compound & space group & case & method & remark & result \\
\hline
Y6Sc4InGaN12 & C2/m & - & PBEsol & - & m$_{h}$* (harmonic average over directions) 0.402 m0 \\
trigonal Te & - & (0001)-oriented surface, 10.0 Å slab & PBEsol+D3(BJ) & doubtful: it includes the strain energy of another functional's geometry & surface energy σ 0.90 J/m^2 \\
trigonal YAlInN$_{3}$ & P3m1 & (11-20)-oriented surface, 6.5 Å slab & PBEsol & - & ionization energy 3.94 eV \\
orthorhombic ordered Hf$_{0.25}$Zr$_{0.75}$N & Cmmm & niobium substitutional on hafnium, sublattice concentration 1/4 & PBEsol & - & density of electronic states g(E) within roughly 0.4 eV on either side of the Fermi level 0.326 states/eV per atom \\